Computed values

| Formula | Symmetry | System | Functional | Remark | Surface energy per unit area [J/m²] |
|---|---|---|---|---|---|
| HfNi2Ga | Fm-3m | (110) surface, 4.2 Å film | AM05 | doubtful: it includes the strain energy of another functional's geometry | 2.07 |
| MoCo3 | Pmmn | (100) surface, 8.0 Å film | MS0 | doubtful: it includes the strain energy of another functional's geometry | 2.51 |
| (110)-oriented ZnIrScY surface | F-43m | slab thickness = 9.5 Å | PET-OMAD-S (machine-learned potential) | - | 1.12 |
| Ta5Pt | C2/m | (100) surface, 19.3 Å film | HSE06 | doubtful: it includes the strain energy of another functional's geometry | 3.72 |
| tetraberyllium boride (Be4B) | P4/nmm | (100) slab, slab thickness = 5.0 Å | HSE06 | doubtful: it includes the strain energy of another functional's geometry | 2.25 |
| (0001)-oriented SnGa2Mn2 surface | P-3m1 | slab thickness = 5.0 Å | MACE-MPA-0 (machine-learned potential) | - | 1.03 |
| (311)-oriented RhSr2 surface | Fm-3m | slab thickness = 10.9 Å | r²SCAN+D3(BJ) | doubtful: the cells may differ in a second way, such as a distortion that only some of them made, so their differences needn't come from the stated change | 0.72 |
| (001)-oriented IrTiGe surface | Pnma | slab thickness = 14.7 Å | r²SCAN | - | 2.21 |
| (110)-oriented CuTiHf surface | P4/nmm | slab thickness = 6.5 Å | MACE-MPA-0 (machine-learned potential) | - | 1.72 |
| (010)-oriented PtTi surface | Pnma | slab thickness = 8.9 Å | rMS-RPBEl | doubtful: it includes the strain energy of another functional's geometry | 2.15 |
| (100)-oriented RhMnCaP2 surface | I-4m2 | slab thickness = 5.9 Å | PET-OMat-S (machine-learned potential) | - | 1.34 |
| Sc2HfGe2 | P4/mbm | (100) surface, 14.2 Å film | HSEsol | doubtful: it includes the strain energy of another functional's geometry | 2.08 |
| PdNiAu6 | I4/mmm | (100) surface, 8.1 Å film | HISS | doubtful: it includes the strain energy of another functional's geometry | 1.17 |
| SrGaBi | Pnma | (110) surface, 8.4 Å film | r²SCAN+SOC | - | 0.55 |
| (001)-oriented IrTiSc surface | Pnma | slab thickness = 7.7 Å | PBEsol | - | 1.82 |
| (110)-oriented Co2TiSc surface | Fm-3m | slab thickness = 4.3 Å | MACE-MPA-0 (machine-learned potential) | - | 1.43 |